Simulation summary

Formula & Space group & Method & Bulk modulus [GPa] \\
\hline
B-Ta$_{2}$O$_{5}$ & - & r²SCAN & 139 \\
Ti3InO & Pm-3m & r²SCAN & 138 \\
Na$_{2}$Te & Fm-3m & r2SCAN+rVV10 & 22 \\
Cs2Te2 & Pbam & r²SCAN & 13 \\
CaAuTl & Cmcm & r²SCAN & 46 \\
Zr3Co8Cu & R3m & r²SCAN & 164 \\
Ga$_{8}$As$_{7}$N & F-43m & r²SCAN & 77 \\
Sr4Zn & I4/mmm & r²SCAN & 16 \\